At the PBEsol level, In2BSb3 in Imm2 shows a cell volume per atom of 28.0 Å³ per atom. At the PBE level, trigonal In3P2As in P3m1, #156 shows a calculated Eg^dir of 0.225 eV. At the TPSS level, tetragonal Bi2ScAlO6 in P4/mmm, #123 shows an electron effective mass m* of 0.16 m₀. According to PBEsol, orthorhombic ordered Ta0.75Nb0.25C in Pmmm, #47 (ε_[001] = -0.75%, uniaxial) (remark: doubtful: the k-mesh, or the interpolation on it, may be too coarse) has a density of states N(E) averaged over approximately EF ± 0.2 eV of 0.318 states/eV per atom. According to PBE+D3(BJ), trigonal ReSTe in P-3m1, #164 has a D_calc of 9.593 g/cc, a mean nearest-neighbour distance of 2.503 angstrom, a lattice parameter a of 3.221 angstrom, a unit-cell parameter c of 13.33 angstrom and a ⟨d⟩ from the Re site to its 6 NNs of 2.577 angstrom. At the LDA level, rhombohedral CoNiO3 in R-3, #148 shows a density of states N(E) averaged over approximately EF ± 0.2 eV of 0.804 states/eV per atom and a max. atomic spin moment ms of 0.000 μ_B. At the PBEsol level, hexagonal NiPd in P-6m2, #187 shows a minimum optical phonon frequency ω_min at the Γ point (imaginary modes negative) of 124.0 1/cm. According to PBE0@PBE, a two-dimensional crystal of BiSbSe3 (in-plane strain: +2.4%, biaxial) has a calculated Eg^dir of 1.753 eV. At the r²SCAN+rVV10 level, a two-dimensional crystal of BiSb3Te6 shows a VBM depth below vacuum of 5.29 eV. According to r2SCAN, monoclinic ZnInGaTe4 in C2, #5 has a lattice parameter a of 8.569 angstrom, a b lattice parameter of 12.35 angstrom, a unit-cell parameter c of 6.059 angstrom, a D_calc of 5.566 g/cc, a mean nearest-neighbour distance of 2.675 angstrom and an angle between the a and c axes of the conventional cell of 135.0 degrees. At the r2SCAN level, orthorhombic HfV3N4 in Cmmm, #65 (constrained to the HfTi3N4 lattice) shows a density of states N(E) averaged over approximately EF ± 0.2 eV of 0.621 states/eV per atom, a degree of spin polarisation around EF of 64.54 % and a max. atomic spin moment ms of 1.758 μ_B. According to PBEsol, tetragonal Ga4NPAs2 in P-42m, #111 (Imm2 site ordering, fraction of unlike pairs = 100%) has a cell volume per atom of 18.8 Å³ per atom. At the r²SCAN+D3(BJ) level, wurtzite AlN in P63mc shows an electron effective mass m* of 0.31 m₀. According to PBE, cubic TiCoZn2 in Fm-3m, #225 has an enthalpy of formation of -0.12 eV/atom. At the LDA level, InGa3S4 in P3m1 shows an enthalpy of formation of -0.78 eV/atom. At the SevenNet-l3i5 (machine-learned potential) level, orthorhombic NbVN2 in Pmm2, #25 (+1.6% biaxial strain in (001), no Poisson relaxation) (remark: without LO-TO splitting) shows a maximum zone-center phonon frequency (no LO-TO splitting) of 596 1/cm. According to PET-MAD-S 1.6 (machine-learned potential), 2H-silicon has a shear modulus (VRH average) of 55.53 GPa, a VRH Young's modulus of 137.4 GPa, a stiffness matrix element C11 of 166.7 GPa, a stiffness matrix element C12 of 53.71 GPa, a stiffness matrix element C13 of 36.86 GPa and a stiffness matrix element C33 of 197.3 GPa. Experiment gives Si (Fd-3m) a shear modulus of 64.1 GPa and a Young's modulus of 161 GPa (polycrystal). At the PBEsol level, monoclinic ordered PbSe0.75Te0.25 in C2/m, #12 ((100) biaxial strain, ε = +0.75%) shows a cell volume per atom of 29.8 Å³ per atom. At the PBE level, SiSn in R-3m shows a cell volume per atom of 27.8 Å³ per atom. According to PBEsol, PtHgO2 in P21/c (+1% uniaxial strain along [010]) has a cell volume per atom of 14.9 Å³ per atom. According to r²SCAN+D3(BJ), tetragonal YPaO4 in I4_1/amd, #141 ((001) biaxial strain, ε = +1.5%) (remark: without LO-TO splitting) has a maximum zone-center phonon frequency (no LO-TO splitting) of 658 1/cm. According to PET-MAD-S 1.6 (machine-learned potential), Mo3Nb3Al2C4 in P-3m1 has a cell volume per atom of 13.0 Å³ per atom. At the PBEsol level, Zn4S3Se in P3m1 (-2% uniaxial strain along [11-20]) shows a cell volume per atom of 19.8 Å³ per atom. According to PBE, orthorhombic ordered InP0.25As0.75 in Pmm2, #25 (+3.6% biaxial strain in (001), no Poisson relaxation) has a mean nearest-neighbour distance of 2.697 angstrom, a shortest P–X distance (X in the first shell) of 2.656 angstrom and a maximum first-shell bond length around phosphorus of 2.679 angstrom.